First-principles data

* a-InGaZnO₄ model prepared by cooling at 3 K/ps, O atom (bonded to 3 In and 1 Zn; 2.52 Å from the defect) at interstitial H (charge -1; as H on metal; nearest metals Zn at 1.8 Å, In at 2.0 Å, Zn at 2.1 Å, Ga at 3.1 Å and Ga at 3.4 Å): DFT (r2SCAN) (remark: such values missed their lab check; a learned potential made the glass; usually not the lowest form at this charge; includes a lasting rearrangement of the glass) ¹⁷O NMR quadrupolar coupling parameter C_Q -0.95 MHz, η_Q 0.64
* amorphous indium zinc oxide with an atomic In:Zn ratio of 1:3, O atom (bonded to 4 Zn; 3.29 Å from the defect) at an O vacancy holding two H (charge +2; as one H on metal and a hydroxyl; the missing O was bonded to 1 In and 3 Zn; nearest metals Zn at 1.9 Å, Zn at 1.9 Å, In at 2.4 Å, Zn at 2.5 Å and Zn at 3.0 Å): LAK on r2SCAN geometries (remark: such values missed their lab check; a learned potential made the glass) ¹⁷O NMR quadrupolar coupling parameter C_Q 0.75 MHz
* amorphous indium gallium zinc oxide with an atomic ratio of In:Ga:Zn = 4:1:1, O atom (bonded to 2 In and 1 Ga at 1.80 to 2.14 Å), non-defective cell, melt-quench realization 4: DFT (r2SCAN) (remark: such values missed their lab check; a learned potential made the glass) ¹⁷O NMR quadrupolar coupling parameter C_Q 4.95 MHz, η_Q 0.61
* amorphous In-Zn oxide (In:Zn = 1:1), O atom (bonded to 2 In and 2 Zn at 2.04 to 2.10 Å), defect-free, quenched sample 4: r2SCAN with semicore states (remark: such values missed their lab check; a learned potential made the glass; the sign means little, as η is near 1) ¹⁷O NMR quadrupolar coupling parameter C_Q 2.98 MHz